compound	space group	case	method	remark	formation energy [eV]
CaCuW2O8 (calcium copper tungsten oxide)	P-1	neutral oxygen-site vacancy (site 3 of 4), 36-atom cell, from the pure elements	GGA-PBEsol	-	3.01
La2H2Cl3I	P3m1	neutral Cl interstitial, 32-atom cell, from the pure elements	r2SCAN+rVV10	doubtful: it includes the strain energy of another functional's geometry	1.30